DFT results

1. gaseous Mn(EtCp)(OH)⁻, quintet, anion of: (ethylcyclopentadienyl)(hydroxo)manganese: ωB97M-V//ωB97X-D3(BJ) (remark: spin-contaminated) spin-state splitting Eel(septet) − Eel(quintet) 0.41 eV